Computed values

Within HISS, an O-vacancy defect near the Hf₀.₅Zr₀.₅O₂(100) (orthorhombic)/SiO₂ (amorphous) interface (0.3 Å into the orthorhombic Hf0.5Zr0.5O2 from interface 2) (remark: one site in one model; a metastable level in HSE06; the defect moves or rebonds away from this site; the same calculation in HSE06 missed its lab check) is found to have a CTL (+2/+1) relative to the o-Hf₀.₅Zr₀.₅O₂ VBM of 5.09 eV and a CTL (+1/0) relative to the o-Hf₀.₅Zr₀.₅O₂ VBM of 3.95 eV.
the oxygen-vacancy–chlorine complex near the interface of o-Hf₀.₅Zr₀.₅O₂(100) grown on a-Al₂O₃ (0.0 Å into the amorphous Al2O3 from interface 1) was studied in DFT-r2SCAN (remark: one site in one model; the same calculation in HSE06 missed its lab check), where its CTL (+2/+1) relative to the o-Hf₀.₅Zr₀.₅O₂ VBM equals 0.68 eV and its CTL (+1/-1) relative to the o-Hf₀.₅Zr₀.₅O₂ VBM equals 4.36 eV.